First-principles data

## HfS₂Se₃TeZr₂ (Cm)
HSE12s results
remark: doubtful: it includes the strain energy of another functional's geometry
energy relative to the composition-weighted average of HfZr₂S₂Se₄ and HfZr₂S₂Te₄ in their Cm forms: 2.807 meV atom⁻¹

## HfS₂SeTe₃Zr₂ (Cm)
HSE06+D3(BJ) results
remark: doubtful: it includes the strain energy of another functional's geometry
energy relative to the composition-weighted average of HfZr₂S₂Se₄ and HfZr₂S₂Te₄ in their Cm forms: 8.203 meV atom⁻¹